Compound	Symmetry	Case	Functional	Remark	Result
monoclinic Ca2GaGeN	P21/m	free carriers (electrons)	r2SCAN + SOC	The undoped crystal's own electrons and holes change the coefficient by 10 μV/K or more up to 10¹⁹ per cm³ at 300 K, up to 10²⁰ at 600 K and up to 10²⁰ at 900 K, and the second set's often at heavier doping and lower temperature too. Those values, of which some even have their sign reversed, hang on the gap, and on giving electrons and holes the same relaxation time. r2SCAN usually makes a gap too narrow. HSE06 gives these bands a gap of 0.42 eV	thermopower at 600 K for a doping level of 1e+18 cm⁻³ 86 uV/K; thermopower at 600 K for a doping level of 1e+19 cm⁻³ 46 uV/K; thermopower at 600 K for a doping level of 1e+20 cm⁻³ -182 uV/K; thermopower at 600 K for a doping level of 1e+21 cm⁻³ -86 uV/K
Ca5Ge3O11	P-1	holes	HSE06 + SOC	-	thermopower at 600 K for a doping level of 1e+18 cm⁻³ 750 uV/K; thermopower at 600 K for a doping level of 1e+19 cm⁻³ 551 uV/K; thermopower at 600 K for a doping level of 1e+20 cm⁻³ 353 uV/K; thermopower at 600 K for a doping level of 1e+21 cm⁻³ 160 uV/K
Mg2Cd2Te3Se	C2	electrons	r2SCAN + SOC	-	thermopower at 600 K for a doping level of 1e+18 cm⁻³ -358 uV/K; thermopower at 600 K for a doping level of 1e+19 cm⁻³ -174 uV/K; thermopower at 600 K for a doping level of 1e+20 cm⁻³ -55 uV/K
tetragonal silver zinc aluminum telluride (AgZn2AlTe4)	I-42m	holes in the valence band	HSE06 + SOC	-	thermopower at 600 K for a doping level of 1e+18 cm⁻³ 560 uV/K; thermopower at 600 K for a doping level of 1e+19 cm⁻³ 364 uV/K; thermopower at 600 K for a doping level of 1e+20 cm⁻³ 184 uV/K; thermopower at 600 K for a doping level of 1e+21 cm⁻³ 65 uV/K